Simulation summary

the gas-phase protolysis SiCl3I + HI → SiCl2I2 + HCl
functional: ωB97M-V//ωB97X-D3(BJ)
remark: this method missed its lab check on activation energies
enthalpy of the singlet transition state relative to the separated reactants at 298 K: 179.7 kJ/mol

Si(100)-(2×1) surface made up of H–Si–Si–OH dimers with all OH groups on one side of the row, band of the Mo-O stretch of O bonded to Mo and Si (mixed with the Si-O stretch of O bonded to Mo and Si; one mode per cell) at the reacting site before the step O-H* + O-MoO2Cl* → (O)2MoO2* + HCl (earlier: MoO2Cl2 binds at O-H and loses Cl as HCl), 1.2 nm² surface cell
functional: r2SCAN+rVV10
remark: not checked against measurements
integrated IR absorption intensity per cell, polarised along the surface normal: 150 km/mol

hydroxylated wurtzite ZnO(10-10), with 3.0 terminal OH, 3.0 bridging OH and 3.0 H2O per nm², Cl atom (in AlCl2; bonded to Al; one of 2 alike) of the adsorbed product of the step O-H* + AlCl3 → O-AlCl2* + HCl, coverage 0.75 per nm²
functional: HSE06 ΔSCF on r2SCAN+rVV10 geometries
remark: its lab check passed, but had no case like this; the product may have lower forms
Cl 2p3/2 core ionization energy (relative to the vacuum level of the surface with no adsorbate, calibrated using one experimental peak): 203.67 eV

ordered Hf0.5Zr0.5O2 (Pc), Ag_Hf center, polar orthorhombic phase, Hf and Zr in alternate (001) planes, charge +1, spin 1, about C1 symmetry, nucleus: Zr with 7 O at 2.02 to 2.26 Å, 4.37 Å from the atom with the most spin
functional: HSE
remark: hardly checked against measurements for such a metal; a lower, rearranged state exists; the isotropic part is numerically unsure by about 3 MHz; the isotropic part lacks core polarization
zirconium-91 principal hyperfine coupling (smallest in magnitude): 5.93 MHz
intermediate-magnitude principal value of the ⁹¹Zr hyperfine tensor: 6.83 MHz
A(⁹¹Zr) principal value (largest in magnitude): 7.25 MHz